Task: estimate the ωB97M-V//r²SCAN+rVV10 result for HfCl4 adsorbed on a full inhibitor layer of (dimethylamino)dimethyl(octyl)silane (bound by SiMe2(nOct)(NMe2) + H* → SiC10H23* + C2H7N; 2.8 per nm²) on amorphous SiO2 with 4.1 OH/nm² (lateral cell area: 1.45 nm²) (remark: not checked against measurements; one patch of a glass that a learned potential made; the slab has a lower form).
Answer: molecular ΔE_ads (negative for binding) -0.74 eV

Q: What does rev-vdW-DF2//r²SCAN+rVV10 give for bis(cyclopentadienyl)dimethylhafnium adsorbed on a full inhibitor layer of butanal (bound by butanal → C4H7O* + ½ H2; 3.8 per nm²), less one molecule per cell, on clean Ru(0001) surface (lateral cell area: 1.57 nm²) (remark: not checked against measurements; the inhibitors move aside, over an unknown barrier)?
A: The molecular ΔE_ads (negative for binding) is -0.78 eV.

Task: estimate the optB88-vdW//r²SCAN+rVV10 result for (cyclopentadienyl)tris(dimethylamido)zirconium adsorbed on a full inhibitor layer of aniline (bound by aniline → C6H6N* + ½ H2; 4.5 per nm²) on bare TiN(100) (1.78 nm² cell) (remark: not checked against measurements; its electronic state is in doubt).
Answer: molecular ΔE_ads (negative for binding) -0.79 eV

Task: estimate the optB88-vdW//r²SCAN+rVV10 result for ZrCl4 adsorbed on a full inhibitor layer of aniline (bound by aniline + OH* → C6H6N* + H2O; 4.2 per nm²) on amorphous HfO2 with 6.7 OH/nm² (lateral cell area: 1.19 nm²) (remark: not checked against measurements; one patch of a glass that a learned potential made).
Answer: molecular ΔE_ads (negative for binding) -0.69 eV

Q: What does rev-vdW-DF2//r²SCAN+rVV10 give for (1-ethyl-1,4-cyclohexadiene)(ethylbenzene)ruthenium adsorbed on a full inhibitor layer of aniline (bound by aniline → C6H6N* + ½ H2; 5.4 per nm²) on clean Cu(111) surface (lateral cell area: 1.48 nm²) (remark: not checked against measurements)?
A: The molecular ΔE_ads (negative for binding) is -0.63 eV.